First-principles data

According to MS0, LaNi2Al2 (space group P4/nmm) has a D(E) averaged from about 0.2 eV below to about 0.2 eV above E_F of 0.744 states/eV per atom.

At the HLE17 level, Cu (space group Fm-3m) shows a D(E) averaged from about 0.2 eV below to about 0.2 eV above E_F of 0.251 states/eV per atom and a ⟨v_F⟩ of 13.14 10⁵ m/s.

At the DFT (r2SCAN) level, Ir3Si2 (space group P-3m1) (+1% biaxial strain in the (0001) plane) shows a D(E) averaged from about 0.2 eV below to about 0.2 eV above E_F of 0.194 states/eV per atom, an energy difference ΔE with respect to the unstrained lattice of 3.090 meV/atom and an average of the two in-plane principal stresses (tension taken as positive) of 3.517 GPa.

According to TM, VPt2Te6 (space group P-3m1) has a D(E) averaged from about 0.2 eV below to about 0.2 eV above E_F of 0.498 states/eV per atom, a spin polarization ratio near the Fermi energy of 62.91 % and a maximum spin magnetic moment on a single atom of 1.850 μ_B.

According to DFT (r2SCAN), HfV4C4P (space group I4/mmm) has a D(E) averaged from about 0.2 eV below to about 0.2 eV above E_F of 0.675 states/eV per atom.

According to OFR2, LaRhNiSnSb (space group P4/nmm) has a D(E) averaged from about 0.2 eV below to about 0.2 eV above E_F of 0.626 states/eV per atom.

At the N12 level, Ni2Al3 (space group I4/mmm) shows a D(E) averaged from about 0.2 eV below to about 0.2 eV above E_F of 0.253 states/eV per atom.

According to PBEsol+SOC, Sc2NiGaO6 (space group R3) has a D(E) averaged from about 0.2 eV below to about 0.2 eV above E_F of 0.335 states/eV per atom, a maximum spin magnetic moment on a single atom of 0.739 μ_B and a maximum on-site orbital magnetic moment (absolute value) of 0.056 μ_B.

According to DFT (LDA), NiPd2Fe (space group P4/mmm) (+2% biaxial strain in the (001) plane) has a D(E) averaged from about 0.2 eV below to about 0.2 eV above E_F of 0.897 states/eV per atom, a ⟨v_F⟩ of 2.662 10⁵ m/s, a spin polarization ratio near the Fermi energy of -66.65 %, a maximum spin magnetic moment on a single atom of 3.031 μ_B, a magnetocrystalline anisotropy energy (positive for an easy axis) of -0.073 meV/atom and an E_MCA/V (easy axis positive) of -0.893 MJ/m³.

At the HISS level, FeCo4Pt (space group P6/mmm) shows a D(E) averaged from about 0.2 eV below to about 0.2 eV above E_F of 0.310 states/eV per atom, a spin polarization ratio near the Fermi energy of -38.02 % and a maximum spin magnetic moment on a single atom of 3.338 μ_B.

According to v2-sregTM, PtRhNiAl3 (space group P4mm) has a D(E) averaged from about 0.2 eV below to about 0.2 eV above E_F of 0.354 states/eV per atom.

At the DFT (PBEsol) level, Rh8Cu (space group I4/mmm) shows a D(E) averaged from about 0.2 eV below to about 0.2 eV above E_F of 1.652 states/eV per atom, an isotropic shear modulus μ (Hill approximation) of 136.3 GPa, a Hill Young's modulus E_H of 351.0 GPa, an elastic stiffness coefficient c11 of 476.5 GPa, an elastic stiffness coefficient c12 of 145.2 GPa and an elastic stiffness coefficient c13 of 205.4 GPa.

According to hybrid DFT (HSE06), Ir7RhNi2 (space group P3m1) (+3% uniaxial strain along [0001]) (remark: doubtful: the average over energy may be far from the value at the Fermi level itself, and can even change the other way) has a D(E) averaged from about 0.2 eV below to about 0.2 eV above E_F of 0.911 states/eV per atom.

According to WC, MnNi6Zn (space group P-6m2) has a D(E) averaged from about 0.2 eV below to about 0.2 eV above E_F of 0.982 states/eV per atom, a spin polarization ratio near the Fermi energy of -37.16 % and a maximum spin magnetic moment on a single atom of 3.089 μ_B.

At the optB88-vdW level, Ti3SbO2 (space group P-3m1) (at 6 GPa) shows a D(E) averaged from about 0.2 eV below to about 0.2 eV above E_F of 0.822 states/eV per atom.

According to DFT (PBEsol), BaYCu2Pb2 (space group P-3m1) has a D(E) averaged from about 0.2 eV below to about 0.2 eV above E_F of 0.466 states/eV per atom.

At the LDA+SOC level, U2Hf (space group P6/mmm) shows a D(E) averaged from about 0.2 eV below to about 0.2 eV above E_F of 1.766 states/eV per atom, a ⟨v_F⟩ of 1.840 10⁵ m/s, an isotropic shear modulus μ (Hill approximation) of 107.1 GPa, a Hill Young's modulus E_H of 254.5 GPa, an elastic stiffness coefficient c11 of 276.9 GPa and an elastic stiffness coefficient c12 of 97.22 GPa.

At the r2SCAN+SOC level, AuSi4Sb2 (space group C2/m) shows a D(E) averaged from about 0.2 eV below to about 0.2 eV above E_F of 0.296 states/eV per atom.

At the DFT (r2SCAN) level, Ir2AgRu4 (space group Imm2) (at 6 GPa) shows a D(E) averaged from about 0.2 eV below to about 0.2 eV above E_F of 0.933 states/eV per atom.

According to HSE06+D3(BJ), W2NbS5Te (space group P3m1) has a D(E) averaged from about 0.2 eV below to about 0.2 eV above E_F of 0.223 states/eV per atom, an isotropic shear modulus μ (Hill approximation) of 53.23 GPa, a Hill Young's modulus E_H of 128.9 GPa, an elastic stiffness coefficient c11 of 246.8 GPa, an elastic stiffness coefficient c12 of 55.36 GPa and an elastic stiffness coefficient c13 of 16.78 GPa.

At the MS-B86bl level, TaReGe (space group P-62m) shows a D(E) averaged from about 0.2 eV below to about 0.2 eV above E_F of 0.526 states/eV per atom.

At the DFT (PBEsol) level, CrAg5 (space group Cmmm) shows a D(E) averaged from about 0.2 eV below to about 0.2 eV above E_F of 0.360 states/eV per atom, a spin polarization ratio near the Fermi energy of -9.75 % and a maximum spin magnetic moment on a single atom of 3.471 μ_B.

At the DFT (PBEsol) level, In2CuSb (space group Amm2) (remark: doubtful) shows a D(E) averaged from about 0.2 eV below to about 0.2 eV above E_F of 0.326 states/eV per atom.

According to DFT (r2SCAN), La4Ir3Sn (space group Pmm2) (at 3 GPa) has a D(E) averaged from about 0.2 eV below to about 0.2 eV above E_F of 0.552 states/eV per atom.